Calculated properties

wurtzite GaN co-doped with Zn (8.33% of cation sites) and Ge (8.33% of cation sites), stress-free, one quasi-random Ga40Zn4Ge4N48 cell, uniform polarization reversal through the layered hexagonal structure; r2SCAN meta-GGA (remark: the same calculation in r2SCAN+rVV10 missed its lab check; real films switch at far lower fields); forward intrinsic coercive field (maximum-slope estimate from the switching path) 38.3 MV/cm; intrinsic switching field from the maximum slope of the energy path, backward 38.9 MV/cm
amorphous In-Ga-Zn oxide (In:Ga:Zn = 1:4:1), Ga atom (bonded to 4 O at 1.82 to 1.88 Å) (the higher in coupling of 2 such), defect-free, quenched sample 8; r2SCAN meta-GGA (remark: such values missed their lab check; a learned potential made the glass); ⁷¹Ga quadrupolar coupling constant C_Q 12.7 MHz; EFG tensor asymmetry 0.41
loss of one O atom from adsorbed CH3C(O)CHC(CH2)O to the surface, forming CH3CCHC(CH2)O* and O*, on Al-terminated NiAl(100); RPBE//rev-vdW-DF2 (remark: not checked against measurements); reaction energy E_rxn, non-interacting separate adsorbates -0.43 eV
silicon-I, Sn_Si-Te_Si pair, charge +1, spin 1/2, about C3v symmetry, nucleus: Si with 4 Si at 2.35 to 2.36 Å, 4.47 Å from the atom with the most spin, mean of 3 alike; DD-PBE0 on HSE06 geometries (remark: probably depends on the cell's size; the isotropic part lacks core polarization); isotropic hyperfine constant a(²⁹Si) -17.4 MHz; A_dip(²⁹Si) (A∥ = A_iso + 2A_dip) 0.09 MHz
perovskite BaZrO3:Y,F (1 Y_Zr + 1 F_O per 8 f.u.), lowest arrangement found, stress-free, space group Cm; r2SCAN+rVV10 (remark: not checked against measurements); normalised weight w_O at the valence band edge 0.99; Zr weight at the conduction band minimum (CBM) 0.89; Ba weight at the conduction band minimum (CBM) 0.06
tantalum nitride in P-62m, No. 189, diffusion of interstitial Ti; RPBE on r2SCAN geometries (remark: not checked against measurements; may not be converged with the cell's size); formation energy of the highest transition state for Ti migration, referenced to bulk Ti 9.06 eV
hydroxylated α-Al2O3(0001) (15.3 bridging OH/nm²), N atom (in a molecule with no bond to the surface; bonded to 2 C and Si; accepting an H bond from O) of intact adsorbed trimethyl(pyrrolidino)silane, coverage 0.73 per nm²; HSE06 ΔSCF on r2SCAN+rVV10 geometries (remark: its lab check passed, but had no case like this); N 1s core-level binding energy (CLBE, from the surface's pre-adsorption vacuum level, aligned to one measured peak) 402.83 eV
isolated Ta adatom on Rh(111) under 3% biaxial tensile strain; r2SCAN+rVV10 (remark: this method missed its lab check on metal adatoms; the slab's magnetism may be an artefact); adsorption energy relative to the free atom (negative = bound) -8.338 eV